DFT results

Q: What does r²SCAN give for a neutral missing Se atom (next to 4 Zn) in Zn5Cd3S5Se3 in No. 1 (32-atom cell, from the pure elements)?
A: The energy of formation is 4.08 eV.

Q: What does DFT-LDA give for a neutral missing Al atom (site 1 of 7) in Al7Ni4Co3 in No. 6 (28-atom cell, from the pure elements) (remark: doubtful: it includes the strain energy of another functional's geometry)?
A: The energy of formation is 3.40 eV.

Task: estimate the r²SCAN+D3(BJ) result for a neutral missing In atom (site 1 of 4) in Al4In4PAs7 in No. 160 (48-atom cell, from the pure elements) (remark: doubtful: it includes the strain energy of another functional's geometry).
Answer: energy of formation 3.79 eV

Task: estimate the HSE result for a neutral missing S atom in Co2FeS4 in No. 141 (28-atom cell, from the pure elements) (remark: doubtful: it includes the strain energy of another functional's geometry).
Answer: energy of formation -7.73 eV

Q: What does vdW-DF3-opt1 give for the neutral Rb self-interstitial in PbCdRb2 in No. 63 (32-atom cell, from the pure elements) (remark: doubtful: it includes the strain energy of another functional's geometry)?
A: The energy of formation is 0.55 eV.

Q: What does r²SCAN give for a neutral missing Sc atom (16-fold site) in Ni7Sc3B2 in No. 12 (36-atom cell, from the pure elements)?
A: The energy of formation is 1.86 eV.

Q: What does BEEF-vdW give for neutral Cu at an interstitial site in AlGa2InAs4 in No. 12 (32-atom cell, from the pure elements) (remark: doubtful: it includes the strain energy of another functional's geometry)?
A: The energy of formation is 0.23 eV.

Task: estimate the r²SCAN result for a neutral S-on-Ge antisite defect in Y8Ge3PS4 in No. 166 (32-atom cell, from the pure elements).
Answer: energy of formation -2.65 eV

Task: estimate the r²SCAN+D3(BJ) result for a neutral missing Ga atom (site 2 of 2) in GaInScN3 in No. 156 (36-atom cell, from the pure elements).
Answer: energy of formation 6.53 eV

Q: What does rVV10 give for a neutral Se vacancy (site 3 of 4) in HfPt2S2Se4 in P3m1 (36-atom cell, from the pure elements)?
A: The energy of formation is 1.73 eV.

Q: What does MACE-MPA-0 (machine-learned potential) give for a neutral missing Cu atom in Cu2Mg2Ba3Sb4 in No. 164 (44-atom cell, from the pure elements)?
A: The energy of formation is 0.19 eV.

Q: What does DFT-LDA give for a neutral missing Pt atom (site 1 of 3) in AgPt5 in No. 123 (24-atom cell, Pt-rich) (remark: doubtful: it includes the strain energy of another functional's geometry)?
A: The energy of formation is 1.43 eV.